Within HSE06@PBE, TlBa₂PCl₂ (space group P-6m2) is found to have a theoretical bandgap of 1.28 eV.

Within PBEsol+DMFT, CoRu₃MoTi₃ (space group P4mm) (+1% biaxial strain in the (100) plane) is found to have a largest local d moment surviving at long times in the paramagnet of 0.854 μ_B, a max. d-shell μ_inst of 1.817 μ_B and a quasiparticle mass enhancement of 1.862.

Within SG4, ZnLi₂Br₂I₂ (space group P1) (+1% uniaxial strain along [010]) is found to have a theoretical bandgap of 3.46 eV.

Within PET-OMat-S (machine-learned potential), Pb₄Sn₃SeTe₆ (space group C2/m) is found to have an E_form of -0.37 eV/atom.

HoSI (space group Pmmn) was studied in HSE06+D3(BJ), where its magnetization M equals 1.33 μ_B/atom.

Within hybrid DFT (HSE06), Cu2ZnSnS4 (space group Ama2) (+2.4% uniaxial strain along [100], other dimensions held) is found to have a density of states within about 0.4 eV of the Fermi energy of 0.123 states/eV per atom.

Within LDA+SOC, Nb₂Ta₂Ti₂C₃ (space group C2/m) (+1.5% biaxial strain in the (001) plane) is found to have a density of states within about 0.2 eV of the Fermi energy of 0.673 states/eV per atom.

Within hybrid DFT (HSE06), Al₄NiCoRh₂ (space group P4mm) is found to have a theoretical bandgap of 0.00 eV.